Relaxed structures from a DFT study of these cases:
- RuO4 adsorbed on a full inhibitor layer of butyltrihydroxysilane (bound by Si(nBu)(OH)3 → SiC4H11O3* + ½ H2; 5.1 per nm²) on bare Ru(0001)
- the reaction RuO4 → RuO3* + O* at a full inhibitor layer of butyltrihydroxysilane (bound by Si(nBu)(OH)3 → SiC4H11O3* + ½ H2; 5.1 per nm²) on bare Ru(0001)
- the reaction [C4H10O3Si]H* + RuO4 → [C4H10O3Si]ORuO2(OH)* at a full inhibitor layer of butyltrihydroxysilane (bound by Si(nBu)(OH)3 → SiC4H11O3* + ½ H2; 5.1 per nm²) on bare Ru(0001)
- RuO4 adsorbed on a full inhibitor layer of butyltrihydroxysilane (bound by Si(nBu)(OH)3 → SiC4H11O3* + ½ H2; 5.1 per nm²), less one molecule per cell, on bare Ru(0001)
- the reaction [C4H9O3Si]H* + RuO4 → [C4H9O3Si]RuO3(OH)* at a full inhibitor layer of butyltrihydroxysilane (bound by Si(nBu)(OH)3 → SiC4H11O3* + ½ H2; 5.1 per nm²), less one molecule per cell, on bare Ru(0001)
- the reaction RuO4 → RuO3* + O* at a full inhibitor layer of butyltrihydroxysilane (bound by Si(nBu)(OH)3 → SiC4H11O3* + ½ H2; 5.1 per nm²), less one molecule per cell, on bare Ru(0001)

They can include metastable forms and reference structures, such as a clean host or a free molecule. Learned potentials proposed many of the starting structures, and made any amorphous part.

A slab (C28H77O25Ru101Si7), relaxed in r2SCAN+rVV10 with the first 50 atoms held:
238
Lattice="13.485 0 0 -6.7425 11.6784 0 0 0 27.5" pbc="T T F"
Ru 0 1.557 6
Ru 2.697 1.557 6
Ru 5.394 1.557 6
Ru 8.091 1.557 6
Ru 10.788 1.557 6
Ru -1.349 3.893 6
Ru 1.348 3.893 6
Ru 4.045 3.893 6
Ru 6.742 3.893 6
Ru 9.439 3.893 6
Ru -2.697 6.229 6
Ru 0 6.229 6
Ru 2.697 6.229 6
Ru 5.394 6.229 6
Ru 8.091 6.229 6
Ru -4.046 8.564 6
Ru -1.349 8.564 6
Ru 1.348 8.564 6
Ru 4.045 8.564 6
Ru 6.742 8.564 6
Ru -5.394 10.9 6
Ru -2.697 10.9 6
Ru 0 10.9 6
Ru 2.697 10.9 6
Ru 5.394 10.9 6
Ru 1.348 0.779 8.126
Ru 4.045 0.779 8.126
Ru 6.742 0.779 8.126
Ru 9.439 0.779 8.126
Ru 12.136 0.779 8.126
Ru 0 3.114 8.126
Ru 2.697 3.114 8.126
Ru 5.394 3.114 8.126
Ru 8.091 3.114 8.126
Ru 10.788 3.114 8.126
Ru -1.349 5.45 8.126
Ru 1.348 5.45 8.126
Ru 4.045 5.45 8.126
Ru 6.742 5.45 8.126
Ru 9.439 5.45 8.126
Ru -2.697 7.786 8.126
Ru 0 7.786 8.126
Ru 2.697 7.786 8.126
Ru 5.394 7.786 8.126
Ru 8.091 7.786 8.126
Ru -4.046 10.121 8.126
Ru -1.349 10.121 8.126
Ru 1.348 10.121 8.126
Ru 4.045 10.121 8.126
Ru 6.742 10.121 8.126
Ru 2.698 1.549 10.24
Ru 1.348 3.894 10.246
Ru 4.043 3.886 10.241
Ru 2.694 6.239 10.243
Ru 5.393 6.227 10.221
Ru 4.047 8.574 10.243
Ru -5.389 10.89 10.249
Ru -0.008 1.565 10.25
Ru 5.394 1.552 10.253
Ru 8.09 1.564 10.264
Ru 10.795 1.561 10.26
Ru -1.345 3.892 10.276
Ru 6.746 3.885 10.251
Ru 9.439 3.897 10.27
Ru -2.69 6.215 10.267
Ru -0.003 6.222 10.27
Ru 8.093 6.234 10.26
Ru -4.045 8.552 10.264
Ru -1.341 8.561 10.263
Ru 1.349 8.565 10.257
Ru 6.746 8.558 10.252
Ru -2.691 10.893 10.252
Ru 0.002 10.905 10.254
Ru 2.703 10.907 10.255
Ru 5.4 10.916 10.258
Ru 4.032 5.446 12.226
Ru 1.374 0.712 12.287
Ru 4.046 0.767 12.289
Ru 6.738 0.8 12.303
Ru 9.44 0.79 12.294
Ru 0.063 3.142 12.31
Ru 2.674 3.122 12.275
Ru 5.344 3.123 12.275
Ru 8.092 3.127 12.313
Ru 10.794 3.129 12.301
Ru -1.346 5.433 12.332
Ru 6.697 5.437 12.263
Ru 1.389 5.452 12.285
Ru 9.412 5.468 12.313
Ru -2.682 7.767 12.283
Ru 0.023 7.765 12.307
Ru 2.718 7.799 12.285
Ru 5.379 7.751 12.259
Ru 8.065 7.795 12.312
Ru -4.021 10.089 12.297
Ru -1.316 10.118 12.294
Ru 1.353 10.128 12.276
Ru 4.041 10.134 12.291
Ru 6.733 10.109 12.282
Ru 12.158 0.805 12.36
O 1.406 3.027 14.13
O 1.51 0.276 14.244
O 4.013 0.805 14.322
O 12.209 0.906 14.32
O 5.092 3.225 14.377
O 10.667 3.234 14.43
O 6.452 5.239 14.37
O -2.609 7.719 14.43
O 5.302 7.662 14.398
O 2.852 7.809 14.374
O 6.494 10.027 14.423
O -1.154 10.054 14.356
O 1.346 10.206 14.419
O 4.014 10.174 14.357
H 2.454 0.446 14.517
O 9.514 0.772 14.495
O 6.664 1.064 14.482
O 8.167 3.202 14.499
H 5.768 4.431 14.47
O -1.452 5.526 14.488
O 7.961 7.913 14.475
O -3.814 9.874 14.503
H 5.558 10.384 14.541
H 10.427 1.137 14.631
H 7.376 1.746 14.632
H 9.662 3.181 14.592
H 1.169 3.861 14.6
O 9.066 5.635 14.557
H -0.433 6.614 14.635
H -2.202 6.812 14.649
O 0.184 7.431 14.551
H 4.306 7.84 14.583
H -4.525 9.177 14.617
H 0.349 10.258 14.636
H 2.698 5.086 14.694
O 1.793 5.437 14.666
H 8.792 6.604 14.65
Ru 0.301 1.669 14.97
Si 5.172 1.704 14.976
Si -2.361 9.251 15.031
Si 2.735 10.857 15.03
Si 7.822 4.668 15.088
Si 1.681 7.056 15.135
Si 6.566 8.494 15.05
Si -1.816 4.189 15.377
O -0.528 3.336 15.716
O 0.772 1.211 16.545
H 5.38 4.275 16.663
C 5.096 1.613 16.827
H 2.933 1.653 16.809
C 7.477 4.772 16.921
H 5.676 5.969 16.933
C 6.454 8.618 16.899
C -2.204 9.249 16.873
C 2.744 10.796 16.879
C -2.614 4.531 17.021
H 10.003 5.186 16.973
C 1.765 7.15 16.976
H -5.625 10.273 16.956
H 0.581 10.592 17.001
H 6.203 10.764 16.992
H 5.255 0.556 17.076
H -1.147 9.061 17.107
H 9.75 2.676 17.189
H 5.423 8.405 17.207
H 3.098 9.799 17.172
H -2.405 10.273 17.211
H 3.507 11.494 17.246
H 5.932 2.147 17.294
H 3.658 3.168 17.286
C 5.986 4.968 17.251
H 0.736 5.26 17.308
H 2.78 6.851 17.277
H -2.887 7.246 17.305
H 1.658 8.195 17.286
H 7.918 0.489 17.447
C 3.752 2.079 17.395
H 7.846 3.862 17.409
H 8.058 5.593 17.356
H 7.073 7.839 17.362
H -4.138 8.463 17.447
C 6.889 10.008 17.389
H -0.275 6.68 17.498
C 1.393 11.096 17.54
H -1.86 5.063 17.613
H 11.412 2.565 17.731
C 10.531 3.219 17.742
C 0.729 6.284 17.702
C -3.078 8.268 17.651
C 5.655 4.771 18.729
H 1.389 2.03 18.782
H 3.487 0.607 18.931
C 3.526 1.702 18.855
H 4.569 4.842 18.857
C 6.958 10.151 18.906
H 5.926 3.748 19.018
C 1.335 10.684 19.007
H 1.45 9.596 19.073
H -6.093 11.129 19.136
C 10.076 3.426 19.183
H 9.249 4.144 19.204
C 0.956 6.242 19.21
C -2.831 8.339 19.154
H -0.828 10.692 19.169
H 4.913 10.79 19.214
H 8.787 1.698 19.318
H -1.762 8.172 19.342
H 7.647 9.401 19.312
C 2.242 2.308 19.406
H 2.305 3.4 19.408
H 1.963 5.853 19.401
H 6.11 6.79 19.387
H 5.14 9.054 19.414
H 4.384 2.018 19.46
H -0.094 4.375 19.526
H -3.044 9.357 19.504
H 2.194 11.106 19.537
H 7.429 5.644 19.63
H -3.46 6.315 19.595
H 0.944 7.263 19.608
C 5.602 10.029 19.59
H 6.673 0.519 19.671
H 10.892 3.884 19.749
C 6.344 5.757 19.661
C 0.04 11.11 19.684
H 10.446 1.393 19.833
C 9.639 2.131 19.847
H -1.076 5.811 19.823
H 8.758 7.522 19.804
C -0.075 5.388 19.934
C -3.659 7.334 19.937
H 2.045 1.986 20.431
H 6.03 5.608 20.696
H 5.686 10.16 20.671
H 0 10.782 20.724
H 9.342 2.282 20.887
H 0.139 5.317 21.002
H -3.446 7.375 21.007

A slab (C28H77O25Ru101Si7, net moment 1.2 μB), relaxed in r2SCAN+rVV10 with the first 50 atoms held:
238
Lattice="13.485 0 0 -6.7425 11.6784 0 0 0 27.5" pbc="T T F"
Ru 0 1.557 6
Ru 2.697 1.557 6
Ru 5.394 1.557 6
Ru 8.091 1.557 6
Ru 10.788 1.557 6
Ru -1.349 3.893 6
Ru 1.348 3.893 6
Ru 4.045 3.893 6
Ru 6.742 3.893 6
Ru 9.439 3.893 6
Ru -2.697 6.229 6
Ru 0 6.229 6
Ru 2.697 6.229 6
Ru 5.394 6.229 6
Ru 8.091 6.229 6
Ru -4.046 8.564 6
Ru -1.349 8.564 6
Ru 1.348 8.564 6
Ru 4.045 8.564 6
Ru 6.742 8.564 6
Ru -5.394 10.9 6
Ru -2.697 10.9 6
Ru 0 10.9 6
Ru 2.697 10.9 6
Ru 5.394 10.9 6
Ru 1.348 0.779 8.126
Ru 4.045 0.779 8.126
Ru 6.742 0.779 8.126
Ru 9.439 0.779 8.126
Ru 12.136 0.779 8.126
Ru 0 3.114 8.126
Ru 2.697 3.114 8.126
Ru 5.394 3.114 8.126
Ru 8.091 3.114 8.126
Ru 10.788 3.114 8.126
Ru -1.349 5.45 8.126
Ru 1.348 5.45 8.126
Ru 4.045 5.45 8.126
Ru 6.742 5.45 8.126
Ru 9.439 5.45 8.126
Ru -2.697 7.786 8.126
Ru 0 7.786 8.126
Ru 2.697 7.786 8.126
Ru 5.394 7.786 8.126
Ru 8.091 7.786 8.126
Ru -4.046 10.121 8.126
Ru -1.349 10.121 8.126
Ru 1.348 10.121 8.126
Ru 4.045 10.121 8.126
Ru 6.742 10.121 8.126
Ru -0.009 1.56 10.25
Ru 2.704 1.553 10.23
Ru 1.347 3.895 10.247
Ru 4.042 3.887 10.242
Ru 2.692 6.239 10.244
Ru 5.391 6.227 10.22
Ru 4.045 8.576 10.244
Ru -5.39 10.884 10.24
Ru 5.395 1.552 10.252
Ru 8.091 1.564 10.266
Ru 10.795 1.563 10.266
Ru -1.344 3.892 10.279
Ru 6.746 3.885 10.251
Ru 9.44 3.897 10.272
Ru -2.691 6.215 10.269
Ru -0.004 6.223 10.272
Ru 8.093 6.234 10.261
Ru -4.045 8.551 10.262
Ru -1.341 8.561 10.264
Ru 1.347 8.565 10.258
Ru 6.745 8.559 10.252
Ru -2.691 10.893 10.251
Ru 0.002 10.906 10.255
Ru 2.703 10.908 10.258
Ru 5.397 10.917 10.262
Ru 1.367 0.714 12.246
Ru 4.031 5.446 12.227
Ru 4.04 0.769 12.285
Ru 6.736 0.8 12.304
Ru 9.44 0.792 12.298
Ru 0.069 3.122 12.306
Ru 2.677 3.122 12.273
Ru 5.344 3.124 12.274
Ru 8.092 3.127 12.315
Ru 10.795 3.133 12.308
Ru -1.35 5.438 12.339
Ru 6.695 5.438 12.262
Ru 1.387 5.452 12.287
Ru 9.409 5.469 12.316
Ru -2.686 7.77 12.284
Ru 0.021 7.767 12.308
Ru 2.715 7.799 12.285
Ru 5.377 7.753 12.257
Ru 8.063 7.796 12.312
Ru -4.024 10.093 12.292
Ru -1.319 10.122 12.295
Ru 1.352 10.13 12.278
Ru 4.04 10.135 12.296
Ru 6.736 10.112 12.282
Ru 12.166 0.808 12.371
O 1.443 0.388 14.234
O 1.333 3.031 14.161
O 3.985 0.812 14.318
O 12.219 0.925 14.345
O 5.077 3.226 14.376
O 10.664 3.251 14.445
O 6.44 5.24 14.368
O -2.632 7.748 14.432
O 5.294 7.667 14.391
O 2.846 7.808 14.376
O 6.513 10.031 14.433
O -1.175 10.073 14.356
O 1.344 10.213 14.423
O 4.016 10.176 14.363
H 2.394 0.517 14.5
O 9.522 0.778 14.499
O 6.648 1.068 14.485
O 8.158 3.201 14.503
H 5.755 4.436 14.468
O -1.471 5.551 14.503
O 7.954 7.914 14.477
O -3.85 9.908 14.494
H 10.443 1.131 14.63
H 7.357 1.755 14.634
H 9.659 3.182 14.602
H 1.121 3.892 14.592
O 9.05 5.637 14.566
H -0.449 6.636 14.642
O 0.175 7.447 14.552
H 4.298 7.842 14.579
H -4.553 9.203 14.608
H 0.355 10.28 14.645
H 5.594 10.417 14.555
H 2.678 5.087 14.69
O 1.774 5.441 14.667
H 8.772 6.607 14.654
H -2.222 6.845 14.658
Si 5.152 1.703 14.971
Si -2.394 9.285 15.025
Si 2.737 10.862 15.033
Ru 0.259 1.716 15.115
Si 7.806 4.666 15.089
Si 1.669 7.062 15.136
Si 6.557 8.491 15.05
Si -1.855 4.23 15.401
O -0.563 3.395 15.793
O 0.612 1.16 16.678
H 5.348 4.261 16.652
H 2.907 1.6 16.819
C 5.069 1.604 16.822
C 7.442 4.766 16.921
H 5.637 5.957 16.915
C 6.428 8.585 16.9
C -2.25 9.286 16.869
C 2.739 10.802 16.882
C 10.817 4.571 17.038
H 9.946 5.222 16.991
C 1.753 7.156 16.977
H -5.676 10.255 17.007
H 0.575 10.594 16.998
H 6.144 10.723 17.023
H 5.243 0.549 17.069
H -1.191 9.109 17.106
H 9.71 2.707 17.201
C 5.948 4.959 17.24
H 5.398 8.35 17.194
H 3.093 9.807 17.178
H -2.463 10.308 17.209
H 5.897 2.148 17.293
H 3.605 3.136 17.269
H 0.71 5.275 17.311
H 2.766 6.851 17.279
H -2.918 7.276 17.286
H 1.654 8.202 17.285
H 3.499 11.502 17.252
H 7.908 0.494 17.441
C 3.721 2.051 17.393
H 7.808 3.857 17.412
H 8.016 5.588 17.363
H 7.055 7.808 17.353
H -4.177 8.483 17.443
C 6.834 9.972 17.42
H -0.291 6.701 17.5
C 1.385 11.102 17.538
H -1.918 5.107 17.632
C -3.115 8.293 17.642
H 11.371 2.609 17.748
C 0.711 6.299 17.705
C 10.485 3.255 17.757
C 5.61 4.768 18.717
H 1.38 2.037 18.845
H 4.523 4.839 18.839
C 3.517 1.692 18.862
C 6.876 10.094 18.939
H 3.469 0.6 18.953
H 5.881 3.747 19.013
C 1.323 10.694 19.006
C -2.864 8.354 19.145
H 1.442 9.606 19.076
C 10.027 3.454 19.198
H 9.194 4.166 19.222
C 0.937 6.256 19.212
H -0.841 10.696 19.159
H 4.83 10.738 19.227
H -6.178 11.069 19.191
H 8.75 1.717 19.325
H -1.794 8.192 19.329
H 7.558 9.338 19.347
H 4.391 2.007 19.444
C 2.254 2.319 19.437
H 2.326 3.41 19.418
H 1.944 5.868 19.404
H 6.059 6.79 19.37
H 5.044 8.997 19.395
H -0.113 4.389 19.527
H -3.082 9.366 19.504
H 2.178 11.121 19.539
H 7.377 5.647 19.627
C 6.292 5.759 19.65
H -3.477 6.321 19.57
H 0.926 7.278 19.611
C 5.508 9.966 19.598
H 6.654 0.526 19.663
C 0.023 11.117 19.677
H 10.412 1.42 19.835
H 10.839 3.916 19.767
H -1.096 5.826 19.825
H 8.733 7.515 19.792
C 9.6 2.152 19.856
C -0.094 5.403 19.936
C -3.683 7.335 19.921
H 2.084 2.016 20.472
H 5.971 5.614 20.683
H 5.575 10.073 20.683
H -0.02 10.79 20.718
H 9.304 2.295 20.897
H 0.119 5.332 21.004
H -3.468 7.369 20.991
